We ran DD-r2SCAN on the (C_Si + Te_Si) complex in diamond cubic silicon (Fd-3m) (total magnetic moment 1 μB for q = +1 and 0 μB for q = 0) (remark: such barriers missed their lab check, and real ones can be far lower) and found that its activation barrier for capture of an electron at charge +1, Marcus model is 0.55 eV and its Eb (Marcus), hole capture, q = 0 is 0.36 eV.